First-principles data

Calculations on barium copper vanadium sulfide (Ba2Cu3VS6) in C2/c with DFT (r2SCAN) yield an E_f of -1.26 eV/atom.
Calculations on CsSm(CO3)2 in C2/c with DFT (r2SCAN) yield an E_f of -2.30 eV/atom.
With DFT (r2SCAN), we obtain for Nb5Ru4Si4 in I4/m an E_f of -0.64 eV/atom.
Calculations on Sc3MnGa3Ge2 in P-62m with DFT (r2SCAN) yield an E_f of -0.63 eV/atom.
Calculations on calcium gallium arsenide (Ca5Ga2As6) in Pbam with DFT (r2SCAN) yield an E_f of -1.13 eV/atom.
Calculations on magnesium ruthenium oxide (MgRu2O8) in P1 with r²SCAN+rVV10 yield an E_f of -1.05 eV/atom.
With r²SCAN+rVV10, we obtain for bismuth scandium sulfide (BiScS2) in C2/c an E_f of -1.44 eV/atom.
Calculations on a random solid solution of PdBi0.25Te0.75 in P63/mmc with DFT (r2SCAN) yield an E_f of -0.35 eV/atom.
With DFT (r2SCAN), we obtain for a random solid solution of La0.5Zr0.5Ge in Pnma an E_f of -0.79 eV/atom.
With r²SCAN+rVV10, we obtain for copper phosphide (CuP10) in P-1 an E_f of -0.07 eV/atom.
With r²SCAN+rVV10, we obtain for cobalt palladium niobium selenide (Co2PdNb4Se12) in C2/m an E_f of -0.79 eV/atom.
With r²SCAN+rVV10, we obtain for ordered Sn0.5Ge0.5As0.5P0.5 in P3m1 an E_f of 0.04 eV/atom.
With r²SCAN+rVV10, we obtain for silver lead indium bromide (Ag2PbInBr8) in P2/m an E_f of -0.70 eV/atom.
With DFT (r2SCAN), we obtain for lithium platinum boride (Li2Pt3B) in P4332 an E_f of -0.60 eV/atom.
Calculations on ordered Ba0.5Sr0.5TiO3 in P4/mmm with DFT (r2SCAN) yield an E_f of -3.43 eV/atom.
With r²SCAN+rVV10, we obtain for a random alloy of Hf0.857Mo0.143S2 in P-3m1 an E_f of -1.62 eV/atom.